{"formula": "RuCo2CuAl4", "sg": "I4/mmm", "case": "(100) surface, 9.8 Å film", "xc": "r2SCAN", "γ_surf [J m-2]": 2.08}